First-principles data

| Formula | Symmetry | Case | Method | Remark | Result |
|---|---|---|---|---|---|
| AlIn2Cu3O6 | C2/m, No. 12 | +2% uniaxial strain along [100] | GGA-PBEsol | - | strain energy 3.896 meV atom⁻¹; uniaxial normal stress (compression negative) 5.228 GPa |
| PtS | P42/mmc, No. 131 | +3% biaxial strain in the (100) plane | GGA-PBEsol | - | strain energy 29.28 meV atom⁻¹; average in-plane stress (tensile positive) 8.167 GPa |
| PdCo | R-3m, No. 166 | -1.5% uniaxial strain along [0001], other dimensions held | MACE-MPA-0 (machine-learned potential) | - | strain energy 3.462 meV atom⁻¹; uniaxial normal stress (compression negative) -5.600 GPa |
| Al5CuCo | Cm, No. 8 | -0.5% biaxial strain in the (010) plane | EAM (force field) | - | strain energy 0.377 meV atom⁻¹; average in-plane stress (tensile positive) -0.796 GPa |
| Nb2PbO6 | R3, No. 146 | +0.5% biaxial strain in the (0001) plane | PET-OMAD-S (machine-learned potential) | - | strain energy 0.427 meV atom⁻¹; average in-plane stress (tensile positive) 0.981 GPa |
| In2PAs | P-4m2 | +1.5% biaxial strain in the (001) plane | GFN1-xTB (tight binding) | - | strain energy 2.248 meV atom⁻¹; average in-plane stress (tensile positive) 0.884 GPa |
| WMo3S3Se5 | P3m1 | -3.6% biaxial strain in the (0001) plane | PET-OMat-S+D3(BJ) (machine-learned potential) | - | strain energy 38.04 meV atom⁻¹; average in-plane stress (tensile positive) -9.399 GPa |
| ordered MoS1.5Se0.5 | P3m1, No. 156 | +0.5% uniaxial strain along [11-20] | PBE+D3(BJ) | - | strain energy 0.240 meV atom⁻¹; uniaxial normal stress (compression negative) 1.014 GPa |
| ordered W0.5Mo0.5 | Cmmm, No. 65 | +2% biaxial strain in the (001) plane, other dimensions held | GGA-PBE | - | strain energy 23.96 meV atom⁻¹; average in-plane stress (tensile positive) 11.55 GPa |
| CoRe6Mo | P-6m2, No. 187 | +2% biaxial strain in the (11-20) plane | MACE-MPA-0 (machine-learned potential) | - | strain energy 17.16 meV atom⁻¹; average in-plane stress (tensile positive) 9.103 GPa |
| ordered SrZr0.5Ti0.5O3 | I4/m, No. 87 | +3% biaxial strain in the (110) plane, other dimensions held | PET-OMat-S (machine-learned potential) | - | strain energy 26.49 meV atom⁻¹; average in-plane stress (tensile positive) 9.933 GPa |
| PtSn2S4Se2 | - | nanosheet, -1.6% biaxial strain in its plane | GGA-PBEsol | - | strain energy 5.796 meV atom⁻¹; average in-plane stress (tensile positive) -1.547 N/m |
| WSSe | - | nanosheet, +1.5% biaxial strain in its plane | MS2 | - | strain energy 6.787 meV atom⁻¹; average in-plane stress (tensile positive) 2.418 N/m |
| Al5Ni3 | P4/mmm, No. 123 | -2% biaxial strain in the (001) plane | EAM (force field) | doubtful: it relaxed to a cell whose proportions differ from the given one's by over 8% | strain energy 3.361 meV atom⁻¹; average in-plane stress (tensile positive) -2.262 GPa |
| ordered Ge1.5Si1.5N4 | Pm, No. 6 | +2.4% biaxial strain in the (100) plane | MACE-MPA-0 (machine-learned potential) | - | strain energy 14.27 meV atom⁻¹; average in-plane stress (tensile positive) 7.949 GPa |
| Ni4CoSi10 | I4/mmm, No. 139 | -1% biaxial strain in the (001) plane | PET-OMat-S (machine-learned potential) | - | strain energy 1.149 meV atom⁻¹; average in-plane stress (tensile positive) -1.386 GPa |